Simulation summary

* orthorhombic LaNbPt2Sn2 (Pmn2_1): r2SCAN shifted to the HSE06 gap refractive index at 589 nm (along a) 5.24, refractive index at 589 nm (along b) 5.62, refractive index at 589 nm (along c) 5.39
* Na2DyBiSe4 (P2/m): r2SCAN+rVV10 shifted to the HSE06 gap refractive index at 589 nm (nearly perpendicular to the ab plane) 2.84, refractive index at 589 nm (at 7° from a) 3.14, refractive index at 589 nm (along b) 3.17
* trigonal Cd2GeCl6 (P-31m): r2SCAN+rVV10 shifted to the HSE06 gap refractive index at 589 nm (across c) 2.06, refractive index at 589 nm (along c) 1.99
* triclinic TlBi2MnO6 (P1): r2SCAN+U shifted to the HSE06 gap refractive index at 589 nm (at 55° from b) 2.57, refractive index at 589 nm (nearly perpendicular to the ab plane) 2.58, refractive index at 589 nm (at 28° from a) 2.62
* monoclinic Na4Ca2SiP4 (Cc): r2SCAN shifted to the HSE06 gap refractive index at 589 nm (at 34° from a) 2.84, refractive index at 589 nm (at 36° from c) 2.87, refractive index at 589 nm (along b) 2.93
* orthorhombic LaBiF6 (Amm2): r2SCAN shifted to the HSE06 gap refractive index at 589 nm (along a) 1.75, refractive index at 589 nm (along b) 1.77, refractive index at 589 nm (along c) 1.73
* monoclinic Na3Nd2PmTe6 (C2/m): r2SCAN+rVV10 shifted to the HSE06 gap refractive index at 589 nm (perpendicular to the ab plane) 2.83, refractive index at 589 nm (along a) 3.16, refractive index at 589 nm (along b) 3.16
* triclinic Ca2Mo3O8 (P-1): r2SCAN+U shifted to the HSE06 gap refractive index at 589 nm (at 26° from c) 2.08, refractive index at 589 nm (at 7° from a) 2.28, refractive index at 589 nm (at 15° from b) 2.64
* monoclinic CsNiAsF6 (C2): r2SCAN+U shifted to the HSE06 gap refractive index at 589 nm (along b) 1.52, refractive index at 589 nm (perpendicular to the ab plane) 1.55, refractive index at 589 nm (along a) 1.59
* monoclinic Ba2TeO5 (C2/c): r2SCAN shifted to the HSE06 gap refractive index at 589 nm (nearly perpendicular to the bc plane) 1.93, refractive index at 589 nm (at 9° from c) 1.95, refractive index at 589 nm (along b) 1.95
* triclinic Y2Te5O13 (P-1): r2SCAN+rVV10 shifted to the HSE06 gap refractive index at 589 nm (at 40° from c) 2.10, refractive index at 589 nm (at 15° from b) 2.13, refractive index at 589 nm (at 38° from a) 2.17
* monoclinic C10H18I2O4Sn (C2/c): r2SCAN+rVV10 shifted to the HSE06 gap refractive index at 589 nm (nearly perpendicular to the ab plane) 1.75, refractive index at 589 nm (along b) 1.75, refractive index at 589 nm (at 6° from a) 1.80
* Na3PaPu3Se8 (R-3m): r2SCAN+rVV10 shifted to the HSE06 gap refractive index at 589 nm (across c) 2.09, refractive index at 589 nm (along c) 2.31
* monoclinic KAmSiSe4 (P2_1): r2SCAN+rVV10 shifted to the HSE06 gap refractive index at 589 nm (along b) 2.21, refractive index at 589 nm (at 30° from a) 2.28, refractive index at 589 nm (at 47° from c) 2.31
* orthorhombic LaNpF6 (Imm2): r2SCAN shifted to the HSE06 gap refractive index at 589 nm (along a) 1.67, refractive index at 589 nm (along b) 1.67, refractive index at 589 nm (along c) 1.66
* orthorhombic LaRhO3 (Cmcm): r2SCAN shifted to the HSE06 gap refractive index at 589 nm (along a) 2.74, refractive index at 589 nm (along b) 2.50, refractive index at 589 nm (along c) 2.73
* Sr2UF8 (C2/m): r2SCAN+U shifted to the HSE06 gap refractive index at 589 nm (along b) 1.58, refractive index at 589 nm (nearly perpendicular to the bc plane) 1.58, refractive index at 589 nm (at 8° from c) 1.60
* rhombohedral ordered Hg0.5Cd0.5I (R3m): r2SCAN+rVV10 shifted to the HSE06 gap refractive index at 589 nm (across c) 2.49, refractive index at 589 nm (along c) 2.64
* tetragonal MgFe3Cr8O16 (P-4m2): r2SCAN+U shifted to the HSE06 gap refractive index at 589 nm (across c) 2.26, refractive index at 589 nm (along c) 2.18
* orthorhombic Cs2NiTe2 (Immm): r2SCAN+rVV10 shifted to the HSE06 gap refractive index at 589 nm (along a) 3.13, refractive index at 589 nm (along b) 2.55, refractive index at 589 nm (along c) 2.21
* FrKSe5 (Cm): r2SCAN+rVV10 shifted to the HSE06 gap refractive index at 589 nm (at 22° from c) 2.72, refractive index at 589 nm (along b) 3.26, refractive index at 589 nm (at 52° from a) 3.48
* fairfieldite (Ca2Mn(PO4)2·2H2O): r2SCAN+U shifted to the HSE06 gap refractive index at 589 nm (at 38° from a) 1.65, refractive index at 589 nm (at 47° from b) 1.67, refractive index at 589 nm (at 55° from b) 1.68
* monoclinic Y10Ta4O25 (Pm): r2SCAN shifted to the HSE06 gap refractive index at 589 nm (at 34° from a) 2.04, refractive index at 589 nm (along b) 2.05, refractive index at 589 nm (at 37° from c) 2.06
* t-LiMnO2: r2SCAN+U shifted to the HSE06 gap refractive index at 589 nm (across c) 2.20, refractive index at 589 nm (along c) 1.88